According to transition-state theory on RPBE//r2SCAN+rVV10, the etch step (*N)2(*NH)SiF + HCl(g) + NH3(g) → (*N)2SiClF···*NH2 + NH3(g) (HCl adding across the Si-N back bond (to *NH), with NH3 as the proton's relay) on NH$_2$/NH-terminated β-Si$_3$N$_4$(0001) (6.0 NH$_2$/nm², 6.0 NH/nm²) (1.50 nm² cell) (remark: r2SCAN+rVV10 missed its lab check on barriers; a higher saddle may lie on the way; the saddle covers only a later part of the step) has a log10 of the first-order rate constant (s⁻¹) for crossing the barrier from the path's starting structure at 25 °C of -36.5, a log10 of the first-order rate constant (s⁻¹) for crossing the barrier from the path's starting structure at 250 °C of -15.5 and a log10 of the first-order rate constant (s⁻¹) for crossing the barrier from the path's starting structure at 600 °C of -4.2.
According to transition-state theory on HSE06-D3(BJ)//r2SCAN+rVV10, the reaction Ge (adatom) + Ga (top layer) → Ge (top layer) + Ga (adatom) (an adatom's exchange into the top layer) on unpassivated clean GaN(11$\bar{2}$0) surface (1.14 nm² cell) (remark: not checked against measurements) has a log10 k (k in s⁻¹) at 700 °C of 6.4, a log10 k (k in s⁻¹) at 900 °C of 7.5 and a log10 k (k in s⁻¹) at 1100 °C of 8.3.
At the transition-state theory on HSE06-D3(BJ)//r2SCAN+rVV10 level, the etch step (*Ge)SiCl3 → *GeCl + SiCl2(g) (SiCl2 leaving; once the site has reacted with 2 HCl) on Si$_{0.5}$Ge$_{0.5}$(100)(2×1) with two Cl per dimer (one on each atom) (at the Si that starts bonded to Cl at 2.03, Cl at 2.03, Cl at 2.04 and Ge at 2.43 Å, whose 2.03 Å bond breaks, whose 2.43 Å bond breaks, 1.22 nm² cell) (remark: r2SCAN+rVV10 missed its lab check on barriers; includes the strain of a crowded layer; one random arrangement of the alloy) shows a log₁₀ k at 25 °C (barrier crossing, k in s⁻¹) of -20.1, a log₁₀ k at 250 °C (barrier crossing, k in s⁻¹) of -5.5 and a log₁₀ k at 600 °C (barrier crossing, k in s⁻¹) of 2.2.
At the transition-state theory on HSE06-D3(BJ)//r2SCAN+rVV10 level, the reaction PH2C(CH3)3(g) → PHC(CH3)3* + H* (dissociative adsorption) at two bonded surface atoms (bare Si and bare Si) on otherwise H-saturated Si(110) (1.25 nm² cell) (remark: r2SCAN+rVV10 missed its lab check on barriers) shows a lg(k/s⁻¹), adsorbed state → TS, at 400 °C of 7.3, a lg(k/s⁻¹), adsorbed state → TS, at 600 °C of 8.7, a lg(k/s⁻¹), adsorbed state → TS, at 800 °C of 9.5 and a lg(k/s⁻¹), adsorbed state → TS, at 1000 °C of 10.1.
At the transition-state theory on HSE06-D3(BJ)//r2SCAN+rVV10 with a ωB97M-V cluster correction level, the etch step (*O)2TiF2 + HF(g) + H2O(g) → (*O)TiF3 + *OH + H2O(g) (HF breaking the Ti-O back bond, with H2O as the proton's relay; once the site has reacted with 1 HF; Ti in place of the reacting Si atom; the site also has a dative bond to *OH) on hydroxylated α-cristobalite SiO$_2$(101) (4.9 OH/nm², single silanols) (1.63 nm² cell) (remark: r2SCAN+rVV10 missed its lab check on barriers; the products lie above the transition state) shows a log₁₀[k(25 °C)/s⁻¹] for reaction from the adsorbed complex of 2.8, a log₁₀[k(250 °C)/s⁻¹] for reaction from the adsorbed complex of 7.6 and a log₁₀[k(600 °C)/s⁻¹] for reaction from the adsorbed complex of 10.2.
According to transition-state theory on rev-vdW-DF2//r2SCAN+rVV10, the reaction NH3(g) → NH2* + H* (dissociative adsorption; NH2 goes to the Ga atom and H to the N atom) at two bonded surface atoms (bare Ga and bare N) on unpassivated clean Al$_{0.5}$Ga$_{0.5}$N(10$\bar{1}$0) surface (1.27 nm² cell) (remark: r2SCAN+rVV10 missed its lab check on barriers; one random arrangement of the alloy; the adsorbed state is at another site) has a lg(k/s⁻¹), adsorbed state → TS, at 700 °C of 7.9, a lg(k/s⁻¹), adsorbed state → TS, at 900 °C of 8.9 and a lg(k/s⁻¹), adsorbed state → TS, at 1100 °C of 9.6.
According to transition-state theory on r2SCAN+rVV10, the reaction CH3* + H* → CH2* + H2(g) (elimination from an adsorbed fragment; the group's H leaves with the other site's H, and its C atom bonds to that site) at an atom of a step's edge and a top atom bonded to it (Si-CH3 and C-H) on otherwise hydrogen-terminated 4H-SiC(000$\bar{1}$) surface with steps one bilayer high (2.62 nm² cell) (remark: not checked against measurements) has a log10 k (k in s⁻¹) at 1100 °C of -0.9, a log10 k (k in s⁻¹) at 1350 °C of 1.6 and a log10 k (k in s⁻¹) at 1600 °C of 3.4.
According to transition-state theory on r2SCAN+rVV10, the reaction O-H* + Hf(NMe2)4 → O-Hf(NMe2)3* + HNMe2 (first ligand exchange) on hydroxylated monoclinic ZrO$_2$($\bar{1}$11) with 4.5 bridging OH/nm² (1.33 nm² cell) (remark: this method missed its lab check on barriers) has a lg(k/s⁻¹), adsorbed state → TS, at 100 °C of 9.9, a lg(k/s⁻¹), adsorbed state → TS, at 200 °C of 10.6, a lg(k/s⁻¹), adsorbed state → TS, at 300 °C of 11.0 and a lg(k/s⁻¹), adsorbed state → TS, at 400 °C of 11.3.
At the transition-state theory on rev-vdW-DF2//r2SCAN+rVV10 level, the ligand transfer F* + AlCl(CH3)2 → Cl* + AlF(CH3)2, which hands Cl to a top Hf atom (originally bonded to 6 F) on amorphous form of HfF$_4$ (1.39 nm² cell) (remark: r2SCAN+rVV10 missed its lab check on barriers; a barrierless path may exist; a ligand has nearly transferred in the adsorbed state; a lower path may exist; much of the barrier may be the way back from a partly reacted state; one site of one small amorphous model; the products lie above the transition state) shows a log10 of the rate coefficient in s⁻¹ for crossing the activation barrier from the adsorbed state, 150 °C of 3.0, a log10 of the rate coefficient in s⁻¹ for crossing the activation barrier from the adsorbed state, 250 °C of 5.0 and a log10 of the rate coefficient in s⁻¹ for crossing the activation barrier from the adsorbed state, 350 °C of 6.4.
At the transition-state theory on rev-vdW-DF2//r2SCAN+rVV10 level, the reaction Cl* + H* → HCl(g) (recombinative desorption) at neighbouring atoms of two dimers in one row (Ge-Cl and Ge-H) on otherwise clean germanium(001)-2×1, strained by −1.5% in-plane (2.48 nm² cell) (remark: r2SCAN+rVV10 missed its lab check on barriers; the products lie above the transition state) shows a log10 k (k in s⁻¹) at 300 °C of 3.5, a log10 k (k in s⁻¹) at 400 °C of 4.9 and a log10 k (k in s⁻¹) at 500 °C of 5.9.
At the transition-state theory on HSE06-D3(BJ)//r2SCAN+rVV10 level, the ligand transfer F* + Si(CH3)4 → CH3* + SiF(CH3)3, which hands CH3 to a top Al atom (originally bonded to 5 F) on alpha-AlF$_3$(11$\bar{2}$0) (1.39 nm² cell) (remark: r2SCAN+rVV10 missed its lab check on barriers) shows a log10 of the rate coefficient in s⁻¹ for crossing the activation barrier from the adsorbed state, 150 °C of -1.2, a log10 of the rate coefficient in s⁻¹ for crossing the activation barrier from the adsorbed state, 250 °C of 1.4 and a log10 of the rate coefficient in s⁻¹ for crossing the activation barrier from the adsorbed state, 350 °C of 3.2.
At the transition-state theory on rev-vdW-DF2//r2SCAN+rVV10 level, the ligand transfer F* + Ga(CH3)3 → CH3* + GaF(CH3)2, which hands CH3 to a top Zn atom (originally bonded to 4 F and 1 O) on fluorinated w-ZnO(10$\bar{1}$0) (11.9 F/nm²) (1.34 nm² cell) (remark: r2SCAN+rVV10 missed its lab check on barriers; a higher saddle may lie on the way; a lower path may exist; the barrier may be largely the molecule's release from another site; the products lie above the transition state; the surface is metastable, as it has a lower form) shows a log10 of the rate coefficient in s⁻¹ for crossing the activation barrier from the adsorbed state, 150 °C of 10.2, a log10 of the rate coefficient in s⁻¹ for crossing the activation barrier from the adsorbed state, 250 °C of 10.6 and a log10 of the rate coefficient in s⁻¹ for crossing the activation barrier from the adsorbed state, 350 °C of 10.9.